Simulation summary

With G₀W₀@PBEsol, we obtain for the yttrium titanium silicide YTiSi (space group P4/nmm, No. 129) (start: PBEsol) a τ_e at 2 eV (G₀W₀, PBEsol starting point) of 3.3 fs, a PBEsol+G₀W₀ inelastic mean free path (IMFP) of 2 eV electrons of 0.8 nm, a G0W0/PBEsol hot-hole lifetime at 2 eV of 3.0 fs, a hot-hole inelastic scattering length at 2 eV by G0W0 starting from PBEsol of 0.7 nm and a PBEsol+G₀W₀ inelastic mean free path (IMFP) of 5 eV electrons of 0.4 nm.
With G₀W₀@PBEsol, we obtain for LiPtIn₂ intermetallic (space group Fm3̄m, No. 225) (start: PBEsol) a τ_e at 2 eV (G₀W₀, PBEsol starting point) of 15.9 fs, a PBEsol+G₀W₀ inelastic mean free path (IMFP) of 2 eV electrons of 13.5 nm, a G0W0/PBEsol hot-hole lifetime at 2 eV of 10.9 fs, a hot-hole inelastic scattering length at 2 eV by G0W0 starting from PBEsol of 8.1 nm and a PBEsol+G₀W₀ inelastic mean free path (IMFP) of 5 eV electrons of 3.3 nm.
With G₀W₀@PBEsol, we obtain for the titanium tantalum sulfide TiTaS₄ (space group P2/m, No. 10) (start: PBEsol) a τ_e at 2 eV (G₀W₀, PBEsol starting point) of 2.0 fs, a PBEsol+G₀W₀ inelastic mean free path (IMFP) of 2 eV electrons of 0.3 nm, a G0W0/PBEsol hot-hole lifetime at 2 eV of 6.3 fs, a hot-hole inelastic scattering length at 2 eV by G0W0 starting from PBEsol of 2.9 nm and a PBEsol+G₀W₀ inelastic mean free path (IMFP) of 5 eV electrons of 0.7 nm.
Calculations on Fe₂Co intermetallic (space group Cmcm, No. 63) (start: PBEsol) with G₀W₀@PBEsol yield a τ_e at 2 eV (G₀W₀, PBEsol starting point) of 3.5 fs, a PBEsol+G₀W₀ inelastic mean free path (IMFP) of 2 eV electrons of 1.2 nm, a G0W0/PBEsol hot-hole lifetime at 2 eV of 5.3 fs, a hot-hole inelastic scattering length at 2 eV by G0W0 starting from PBEsol of 0.9 nm, a PBEsol+G₀W₀ inelastic mean free path (IMFP) of 5 eV electrons of 1.1 nm and a ratio of majority-spin to minority-spin electron inelastic mean free paths at 2 eV (G0W0 on PBEsol) of 23.7.
Calculations on Mg2SnN (space group P63/mmc) (start: PBEsol) with G₀W₀@PBEsol yield a τ_e at 2 eV (G₀W₀, PBEsol starting point) of 8.8 fs, a PBEsol+G₀W₀ inelastic mean free path (IMFP) of 2 eV electrons of 12.7 nm, a G0W0/PBEsol hot-hole lifetime at 2 eV of 4.8 fs, a hot-hole inelastic scattering length at 2 eV by G0W0 starting from PBEsol of 2.6 nm and a PBEsol+G₀W₀ inelastic mean free path (IMFP) of 5 eV electrons of 2.2 nm.
Calculations on MnCo₃ intermetallic (space group P4/mmm, No. 123) with G₀W₀@PBEsol yield a τ_e at 2 eV (G₀W₀, PBEsol starting point) of 3.2 fs, a PBEsol+G₀W₀ inelastic mean free path (IMFP) of 2 eV electrons of 1.2 nm, a PBEsol+G₀W₀ inelastic mean free path (IMFP) of 5 eV electrons of 1.0 nm, a G0W0/PBEsol hot-hole lifetime at 2 eV of 2.9 fs, a hot-hole inelastic scattering length at 2 eV by G0W0 starting from PBEsol of 0.4 nm and a ratio of majority-spin to minority-spin electron inelastic mean free paths at 2 eV (G0W0 on PBEsol) of 18.9.
Calculations on the manganese cobalt aluminum silicide Mn₄Co₈AlSi₃ (space group Pm3̄m, No. 221) (start: PBEsol) with G₀W₀@PBEsol yield a τ_e at 2 eV (G₀W₀, PBEsol starting point) of 3.9 fs, a PBEsol+G₀W₀ inelastic mean free path (IMFP) of 2 eV electrons of 1.6 nm, a G0W0/PBEsol hot-hole lifetime at 2 eV of 5.3 fs, a hot-hole inelastic scattering length at 2 eV by G0W0 starting from PBEsol of 0.8 nm, a PBEsol+G₀W₀ inelastic mean free path (IMFP) of 5 eV electrons of 1.0 nm and a ratio of majority-spin to minority-spin electron inelastic mean free paths at 2 eV (G0W0 on PBEsol) of 7.0.
With G₀W₀@PBEsol, we obtain for Mn₃FeRh₆ intermetallic (space group Cm, No. 8) (start: PBEsol) a τ_e at 2 eV (G₀W₀, PBEsol starting point) of 2.9 fs, a PBEsol+G₀W₀ inelastic mean free path (IMFP) of 2 eV electrons of 0.6 nm, a G0W0/PBEsol hot-hole lifetime at 2 eV of 2.8 fs, a hot-hole inelastic scattering length at 2 eV by G0W0 starting from PBEsol of 0.5 nm, a PBEsol+G₀W₀ inelastic mean free path (IMFP) of 5 eV electrons of 1.2 nm and a ratio of majority-spin to minority-spin electron inelastic mean free paths at 2 eV (G0W0 on PBEsol) of 2.8.
With G₀W₀@PBEsol, we obtain for hexagonal palladium silicide (start: PBEsol) a τ_e at 2 eV (G₀W₀, PBEsol starting point) of 17.5 fs, a PBEsol+G₀W₀ inelastic mean free path (IMFP) of 2 eV electrons of 9.6 nm, a G0W0/PBEsol hot-hole lifetime at 2 eV of 15.7 fs, a hot-hole inelastic scattering length at 2 eV by G0W0 starting from PBEsol of 1.7 nm and a PBEsol+G₀W₀ inelastic mean free path (IMFP) of 5 eV electrons of 2.1 nm.
Calculations on the lithium manganese selenide LiMnSe₂ (space group P3̄m1, No. 164) with G₀W₀@PBEsol yield a τ_e at 2 eV (G₀W₀, PBEsol starting point) of 1.4 fs, a PBEsol+G₀W₀ inelastic mean free path (IMFP) of 2 eV electrons of 0.3 nm, a PBEsol+G₀W₀ inelastic mean free path (IMFP) of 5 eV electrons of 1.5 nm, a G0W0/PBEsol hot-hole lifetime at 2 eV of 3.2 fs and a hot-hole inelastic scattering length at 2 eV by G0W0 starting from PBEsol of 1.1 nm.
Calculations on Fe4CoNi (space group P-3m1) (start: PBEsol) with G₀W₀@PBEsol yield a τ_e at 2 eV (G₀W₀, PBEsol starting point) of 3.1 fs, a PBEsol+G₀W₀ inelastic mean free path (IMFP) of 2 eV electrons of 0.9 nm, a G0W0/PBEsol hot-hole lifetime at 2 eV of 3.6 fs, a hot-hole inelastic scattering length at 2 eV by G0W0 starting from PBEsol of 0.5 nm, a PBEsol+G₀W₀ inelastic mean free path (IMFP) of 5 eV electrons of 1.1 nm and a ratio of majority-spin to minority-spin electron inelastic mean free paths at 2 eV (G0W0 on PBEsol) of 33.9.
With G₀W₀@PBEsol, we obtain for Ca₂AsS (space group R3̄m, No. 166) (start: PBEsol) a τ_e at 2 eV (G₀W₀, PBEsol starting point) of 13.2 fs, a PBEsol+G₀W₀ inelastic mean free path (IMFP) of 2 eV electrons of 7.8 nm, a G0W0/PBEsol hot-hole lifetime at 2 eV of 2.6 fs, a hot-hole inelastic scattering length at 2 eV by G0W0 starting from PBEsol of 0.6 nm and a PBEsol+G₀W₀ inelastic mean free path (IMFP) of 5 eV electrons of 1.2 nm.
Calculations on the scandium indium sulfide ScIn₄S₇ (space group C2/m, No. 12) (start: PBEsol) with G₀W₀@PBEsol yield a τ_e at 2 eV (G₀W₀, PBEsol starting point) of 2.0 fs, a PBEsol+G₀W₀ inelastic mean free path (IMFP) of 2 eV electrons of 0.4 nm, a G0W0/PBEsol hot-hole lifetime at 2 eV of 7.4 fs, a hot-hole inelastic scattering length at 2 eV by G0W0 starting from PBEsol of 1.6 nm and a PBEsol+G₀W₀ inelastic mean free path (IMFP) of 5 eV electrons of 0.6 nm.
Calculations on Fe₃Ni intermetallic (space group P4/mmm, No. 123) with G₀W₀@PBEsol yield a τ_e at 2 eV (G₀W₀, PBEsol starting point) of 2.9 fs, a PBEsol+G₀W₀ inelastic mean free path (IMFP) of 2 eV electrons of 1.0 nm, a PBEsol+G₀W₀ inelastic mean free path (IMFP) of 5 eV electrons of 1.1 nm, a G0W0/PBEsol hot-hole lifetime at 2 eV of 2.9 fs, a hot-hole inelastic scattering length at 2 eV by G0W0 starting from PBEsol of 0.5 nm and a ratio of majority-spin to minority-spin electron inelastic mean free paths at 2 eV (G0W0 on PBEsol) of 22.9.
Calculations on MgCu3 (space group Pm-3m) (start: PBEsol) with G₀W₀@PBEsol yield a τ_e at 2 eV (G₀W₀, PBEsol starting point) of 10.9 fs, a PBEsol+G₀W₀ inelastic mean free path (IMFP) of 2 eV electrons of 12.1 nm, a G0W0/PBEsol hot-hole lifetime at 2 eV of 22.0 fs, a hot-hole inelastic scattering length at 2 eV by G0W0 starting from PBEsol of 3.6 nm and a PBEsol+G₀W₀ inelastic mean free path (IMFP) of 5 eV electrons of 2.7 nm.
Calculations on tetragonal triiron boride (space group I4̄, No. 82) with G₀W₀@PBEsol yield a τ_e at 2 eV (G₀W₀, PBEsol starting point) of 2.9 fs, a PBEsol+G₀W₀ inelastic mean free path (IMFP) of 2 eV electrons of 0.4 nm, a PBEsol+G₀W₀ inelastic mean free path (IMFP) of 5 eV electrons of 0.3 nm, a G0W0/PBEsol hot-hole lifetime at 2 eV of 3.0 fs, a hot-hole inelastic scattering length at 2 eV by G0W0 starting from PBEsol of 0.2 nm and a ratio of majority-spin to minority-spin electron inelastic mean free paths at 2 eV (G0W0 on PBEsol) of 9.4.
Calculations on the iron cobalt boride Fe₅CoB₂ (space group Amm2, No. 38) (start: PBEsol) with G₀W₀@PBEsol yield a τ_e at 2 eV (G₀W₀, PBEsol starting point) of 2.9 fs, a PBEsol+G₀W₀ inelastic mean free path (IMFP) of 2 eV electrons of 0.9 nm, a G0W0/PBEsol hot-hole lifetime at 2 eV of 4.4 fs, a hot-hole inelastic scattering length at 2 eV by G0W0 starting from PBEsol of 0.6 nm, a PBEsol+G₀W₀ inelastic mean free path (IMFP) of 5 eV electrons of 0.7 nm and a ratio of majority-spin to minority-spin electron inelastic mean free paths at 2 eV (G0W0 on PBEsol) of 10.6.
With G₀W₀@PBEsol, we obtain for Fe₂Ni intermetallic (space group I4/mmm, No. 139) a τ_e at 2 eV (G₀W₀, PBEsol starting point) of 2.9 fs, a PBEsol+G₀W₀ inelastic mean free path (IMFP) of 2 eV electrons of 1.0 nm, a PBEsol+G₀W₀ inelastic mean free path (IMFP) of 5 eV electrons of 1.2 nm, a G0W0/PBEsol hot-hole lifetime at 2 eV of 2.5 fs, a hot-hole inelastic scattering length at 2 eV by G0W0 starting from PBEsol of 0.5 nm and a ratio of majority-spin to minority-spin electron inelastic mean free paths at 2 eV (G0W0 on PBEsol) of 19.4.
With G₀W₀@PBEsol, we obtain for YScTi intermetallic (space group P6₃/mmc, No. 194) (start: PBEsol) a τ_e at 2 eV (G₀W₀, PBEsol starting point) of 2.4 fs, a PBEsol+G₀W₀ inelastic mean free path (IMFP) of 2 eV electrons of 0.3 nm, a G0W0/PBEsol hot-hole lifetime at 2 eV of 1.3 fs, a hot-hole inelastic scattering length at 2 eV by G0W0 starting from PBEsol of 0.5 nm and a PBEsol+G₀W₀ inelastic mean free path (IMFP) of 5 eV electrons of 0.2 nm.
Calculations on FeCo₆Pt₃ intermetallic (space group C2/m, No. 12) (start: PBEsol) with G₀W₀@PBEsol yield a τ_e at 2 eV (G₀W₀, PBEsol starting point) of 2.8 fs, a PBEsol+G₀W₀ inelastic mean free path (IMFP) of 2 eV electrons of 2.2 nm, a G0W0/PBEsol hot-hole lifetime at 2 eV of 2.1 fs, a hot-hole inelastic scattering length at 2 eV by G0W0 starting from PBEsol of 0.4 nm, a PBEsol+G₀W₀ inelastic mean free path (IMFP) of 5 eV electrons of 1.3 nm and a ratio of majority-spin to minority-spin electron inelastic mean free paths at 2 eV (G0W0 on PBEsol) of 10.9.
Calculations on TiNiPt₂ intermetallic (space group P4/mmm, No. 123) (start: PBEsol) with G₀W₀@PBEsol yield a τ_e at 2 eV (G₀W₀, PBEsol starting point) of 3.0 fs, a PBEsol+G₀W₀ inelastic mean free path (IMFP) of 2 eV electrons of 1.6 nm, a G0W0/PBEsol hot-hole lifetime at 2 eV of 6.1 fs, a hot-hole inelastic scattering length at 2 eV by G0W0 starting from PBEsol of 1.6 nm and a PBEsol+G₀W₀ inelastic mean free path (IMFP) of 5 eV electrons of 1.1 nm.
With G₀W₀@PBEsol, we obtain for Fe3Ga2 (space group R-3m) a τ_e at 2 eV (G₀W₀, PBEsol starting point) of 3.4 fs, a PBEsol+G₀W₀ inelastic mean free path (IMFP) of 2 eV electrons of 1.3 nm, a PBEsol+G₀W₀ inelastic mean free path (IMFP) of 5 eV electrons of 1.0 nm, a G0W0/PBEsol hot-hole lifetime at 2 eV of 2.7 fs, a hot-hole inelastic scattering length at 2 eV by G0W0 starting from PBEsol of 0.3 nm and a ratio of majority-spin to minority-spin electron inelastic mean free paths at 2 eV (G0W0 on PBEsol) of 7.4.
Calculations on MoON (space group Pmn2₁, No. 31) (start: PBEsol) with G₀W₀@PBEsol yield a τ_e at 2 eV (G₀W₀, PBEsol starting point) of 2.1 fs, a PBEsol+G₀W₀ inelastic mean free path (IMFP) of 2 eV electrons of 0.6 nm, a G0W0/PBEsol hot-hole lifetime at 2 eV of 7.0 fs, a hot-hole inelastic scattering length at 2 eV by G0W0 starting from PBEsol of 1.9 nm and a PBEsol+G₀W₀ inelastic mean free path (IMFP) of 5 eV electrons of 0.4 nm.